{"compound": "amorphous form of InGaZnO4", "system": "Zn atom (bonded to 4 O; 3.50 Å from the defect) at interstitial H (charge -1; as H on metal; nearest metals Zn at 1.7 Å, Zn at 1.7 Å, Ga at 2.2 Å, In at 2.8 Å and In at 3.0 Å)", "method": "LAK on r2SCAN geometries", "remark": "such values missed their lab check; a learned potential made the glass; usually not the lowest form at this charge", "quadrupole coupling C_Q of ⁶⁷Zn [MHz]": 23.0}